According to HSE06, a Ca_Y-N_O pair in bixbyite Y2O3 (charge +2, spin 1, on the Y site with 6 O at a mean 2.28 Å, about C1 symmetry, nucleus: Y with 6 O at 2.13 to 2.62 Å, 3.37 Å from the atom with the most spin) (remark: the isotropic part lacks core polarization) has a ⁸⁹Y hyperfine A-tensor eigenvalue of smallest magnitude of -2.04 MHz, a ⁸⁹Y principal hyperfine coupling constant (intermediate in magnitude) of -2.05 MHz and a largest-magnitude principal value of the ⁸⁹Y hyperfine tensor of -3.73 MHz.